| Formula | Space group | System | Method | Remark | Result |
|---|---|---|---|---|---|
| iron(II) diphosphate (Fe2P2O7) | - | film, in (010) orientation,, roughly 12 Å in thickness, outermost Fe sites occupied by Sn | HSE06 | - | highest spin magnetic moment among all atomic sites 3.614 μB |
| tetragonal MnTl2Cl2Br4 (1 0 1) surface | No. 139 | film thickness 17.1 Å | r2SCAN+rVV10 | - | highest spin magnetic moment among all atomic sites 3.099 μB |
| tetragonal SrMoF6 (strontium molybdenum fluoride) | No. 87 | (1 1 0) slab, film thickness 4.3 Å | r2SCAN | - | highest spin magnetic moment among all atomic sites 1.717 μB |
| orthorhombic magnesium silicon nitride | - | substitutional Sb on the Mg site, 25% Sb-doped | HSE06 | doubtful | highest spin magnetic moment among all atomic sites 0.145 μB |
| wolframite-type gallium orthotantalate | - | substitutional Se on the Ga site, 1 out of 4 | BEEF-vdW | doubtful: differences from other cells or methods may come from unequal k-meshes, smearings or other settings | highest spin magnetic moment among all atomic sites 0.464 μB |
| trigonal MnKSbI6 (11-20) surface | No. 149 | film thickness 7.6 Å | PBEsol | doubtful: the result may have an error that comes from the set-up or the analysis | highest spin magnetic moment among all atomic sites 4.309 μB |
| cubic double perovskite barium holmium tantalate | - | - | SCAN+rVV10 | - | highest spin magnetic moment among all atomic sites 3.931 μB |
| trigonal chromium selenide bromide (CrSeBr) | No. 156 | ultrathin sheet, 1 monolayer | LDA | - | highest spin magnetic moment among all atomic sites 2.848 μB; magnetocrystalline anisotropy energy (MAE, easy axis positive) -0.004 meV/atom; MAE per unit area of the film (positive for easy axis) -0.020 mJ/m²; atomic orbital magnetic moment (most magnetic element) 0.010 μB |
| rhombohedral InNiF6 (indium nickel fluoride) | No. 148 | (10-10) slab, film thickness 5.8 Å | HSE06 | - | highest spin magnetic moment among all atomic sites 2.187 μB |
| tetragonal MoCs2OCl5 (1 0 0) surface | No. 107 | film thickness 7.2 Å | PBEsol | - | highest spin magnetic moment among all atomic sites 0.442 μB |
| orthorhombic InMnF3 (indium manganese fluoride) | No. 40 | (1 0 0) slab, film thickness 6.1 Å | r2SCAN+rVV10 | not the ground state | highest spin magnetic moment among all atomic sites 4.264 μB |
| Ta2WVS8 | P3m1 | As substituting for S (site 6 of 8), 1 in 24 | HSE06+D3(BJ) | - | highest spin magnetic moment among all atomic sites 1.133 μB |